{"compound": "N on O's site with added H near the interface of amorphous HfO2 on amorphous InGaZn4O7", "system": "0.5 Å into the amorphous InGaZn4O7 from interface 1", "method": "r2SCAN", "remark": "one site in one model; the defect moves or rebonds away from this site; the passivant doesn't stay bonded at the defect; includes a wider rearrangement of the stack; its depth differs with its charge; not checked against measurements", "binding energy of H relative to interstitial H at 5.8 Å into the amorphous InGaZn₄O₇, positive for bound, EF at the a-InGaZn₄O₇ midgap [eV]": 0.10}